| Compound | Symmetry | System | Theory | Result |
|---|---|---|---|---|
| Ti$_3$Te | Pm$\bar{3}$n, cubic | neutral B interstitial (B$_{\mathrm{i}}$), 32-atom cell | r2SCAN | density of states within about 0.4 eV of the Fermi level 1.128 states/eV per atom |
| U$_2$PN$_2$ | P$\bar{3}$m1, trigonal | As replacing P (As$_{\mathrm{P}}$), 1 in 6 | PBEsol | density of states within about 0.4 eV of the Fermi level 1.757 states/eV per atom; spin polarisation near the Fermi level 29.77 %; net spin moment of the cell 8.632 μB; largest spin moment on one atom 0.569 μB |